crystal; symmetry; system; functional; result; lab value
SrSnO2; Pmmn; -; HSE06+D3; "HSE06 maximum zone-center phonon frequency without the non-analytical term correction 713 1/cm; dS/dΩ of the strongest Raman line with ω > 50 cm⁻¹ (HSE06) 855.4 10⁻⁹ per cm and steradian; fraction of the total integrated Raman intensity in the strongest peak (HSE06) 35 %; total Raman scattering efficiency above 50 cm⁻¹ (HSE06, LO modes excluded) 2475.6 10⁻⁹ per cm and steradian; frequency of the highest-intensity Raman-active mode at the HSE06 level 67 1/cm"; -
orthorhombic ScRh2Sn2; Pmmn, orthorhombic; -; r2SCAN; "degree of current spin polarization (negative when minority-spin dominated) 0.00 %; minimum plasma frequency over all directions 2.59 eV; ωp (maximum over directions) 4.50 eV; resistivity scaling figure of merit ρ0 × λ 21.7 10⁻¹⁶ Ω m²; ρλ along the best axis 16.1 10⁻¹⁶ Ω m²; ρ0λ along the worst transport axis 45.8 10⁻¹⁶ Ω m²"; -
trigonal BaInGeF; P3m1, trigonal; -; HSE06 with spin-orbit coupling where it matters, over all directions; conduction-band effective mass 0.06 mₑ; -
SrFe4Sb12; Im-3; -; r2SCAN; E_form -0.10 eV/atom; -
monoclinic RbAgPS3; P2_1/c, monoclinic; -; r2SCAN; atomic volume 26.8 Å3/atom; -
tetragonal ZnInGaTe4; I-4, tetragonal; -; r2SCAN, on the structure from r2SCANh, of the electrons alone, at long wavelengths; "refractive index n (r2SCAN) 2.958; Δn (r2SCAN) 0.023"; -
tetragonal BeZnSn2As4; I-4, tetragonal; temperature: 300; Boltzmann equation in r2SCAN; "mean κ_lat at T = 300 K obtained by solving the phonon Boltzmann equation with r2SCAN force constants 18.34 W/(m K); lattice thermal conductivity along the least conductive direction at 300 K (BTE, r2SCAN) 16.57 W/(m K); max-to-min anisotropy ratio of the phonon thermal conductivity at 300 K from r²SCAN BTE calculations 1.16; r2SCAN Boltzmann-equation mean phonon linewidth relative to frequency at 300 K 0.44 %; fractional contribution of intermode tunnelling to κph at T = 300 K from the phonon Boltzmann equation in r2SCAN 0.25 %"; -
monoclinic BaLaF5; C2/c, monoclinic; -; a fit to the RPA's screening (on r2SCAN's bands); screening wave vector 1.42 Å⁻¹; -
triclinic Hg3CrO6; P-1, triclinic; -; AMSET (on r2SCAN's bands); "electron mobility in the photodiode 12.3 cm² V⁻¹ s⁻¹; hole drift mobility in the photodiode 1.1 cm² V⁻¹ s⁻¹"; -
monoclinic Tl8S3Cl2(110) slab; C2/m, monoclinic; -; r2SCAN+rVV10; surface energy σ 0.26 J m-2; -
monoclinic LaPd2Si2; C2/c, monoclinic; -; r2SCAN; "density 7.03 g/cc; energy above the convex hull of competing phases 63 meV/atom; cohesive energy Ec 5.19 eV/atom; DOS(EF) 0.51 per eV per atom"; -
La2CoO4; P42/ncm; (111) surface; r2SCAN; surface energy σ 1.01 J m-2; -
LuMoO4; P-1; -; HSE06; "computed Eg^dir 2.36 eV; computed band gap including spin-orbit coupling 2.24 eV; density 7.08 g/cc; energy above the convex hull of competing phases 71 meV/atom"; -
monoclinic Hg2Cd2TeSe3; C2, monoclinic; -; HSE06; computed electronic band gap 0.65 eV; -
monoclinic CsCu3TiSe4; P2_1/m, monoclinic; -; r2SCAN+rVV10; net magnetization 0.00 μ_B/atom; -
trigonal MgZnTeS; P3m1, trigonal; -; r2SCAN; "elastic shear modulus 21 GPa; elastic modulus 56 GPa"; -
rhombohedral Sr3SnN3(0001) slab; R-3, rhombohedral; -; r2SCAN; surface energy σ 0.74 J m-2; -
monoclinic MnO(SeO4); C2/c, monoclinic; -; r2SCAN; E_form -1.08 eV/atom; -
BiInTe; Pnma; -; r2SCAN; "density 6.90 g/cc; energy above the convex hull of competing phases -7 meV/atom; cohesive energy Ec 2.64 eV/atom"; -
wurtz-stannite Cu2ZnSiS4; -; temperature: 300; Boltzmann equation in the hybrid HSE06; "orientationally averaged κph at T = 300 K from the BTE with HSE06 force constants 6.26 W/(m K); smallest principal value of the HSE06 BTE lattice thermal conductivity tensor at 300 K 5.40 W/(m K); ratio of largest to smallest principal lattice thermal conductivity at 300 K from the phonon Boltzmann equation at the HSE06 level 1.28; HSE06 mean relative line width of the phonon modes at 300 K from the Peierls-Boltzmann equation 2.60 %; coherence fraction κC/κL at 300 K (HSE06, BTE) 2.00 %"; -
orthorhombic As2S3; Pnma, orthorhombic; -; AMSET without the carriers' screening of phonons (r2SCAN's bands fitted to HSE06's, with spin-orbit coupling); electron drift mobility μ computed using AMSET at a carrier density of 10¹⁹ cm⁻³ and 600 K 16 cm² V⁻¹ s⁻¹; -
cubic CuNi4S8; F-43m, cubic; -; r2SCAN; bulk elastic modulus 83 GPa; -
orthorhombic DyFe5B2(010) slab; Immm, orthorhombic; -; r2SCAN; surface energy σ 2.30 J m-2; -
tetragonal MnIrO4; I4_1md, tetragonal; -; Boltzmann equation in r2SCAN; "fractional contribution of intermode tunnelling to κph at T = 300 K from the phonon Boltzmann equation in r2SCAN 0.54 %; r2SCAN Boltzmann-equation mean phonon linewidth relative to frequency at 300 K 0.54 %"; -
orthorhombic TiFe7; Pmmm, orthorhombic; -; r2SCAN; atomic volume 12.1 Å3/atom; -
tetragonal Cu3Ag2; P4/nmm, tetragonal; -; r2SCAN; net magnetization 0.00 μ_B/atom; -
orthorhombic CaO3; Aea2, orthorhombic; -; r2SCAN+U+rVV10; "elastic shear modulus 30 GPa; elastic modulus 80 GPa"; -
tetragonal Zr2N(201) slab; P4_2/mnm, tetragonal; -; r2SCAN; surface energy σ 2.34 J m-2; -
tetragonal SrLa2Se4; I-42d, tetragonal; temperature: 600, carriers: electrons, doping: 19; AMSET, without screening, in r2SCAN with spin-orbit coupling; "electron mobility at 600 K (AMSET) 4 cm² V⁻¹ s⁻¹; S (AMSET, ne = 10¹⁹ cm⁻³, T = 600 K) -458 μV K⁻¹; (S²σ)_max (n-type, T = 600 K, AMSET) 6.9 μW/(cm K²)"; -
CdIn3AsTe4; P1; -; HSE06; computed electronic band gap 1.35 eV; -
tetragonal AlAsO4; I-4, tetragonal; -; r2SCAN; E_form -2.16 eV/atom; AlAsO4 (P3121): formation enthalpy -1431.1 kJ/mol (298.15 K)
tetragonal Rb2NaVOF5; I4mm, tetragonal; -; r2SCAN+U; bulk elastic modulus 48 GPa; -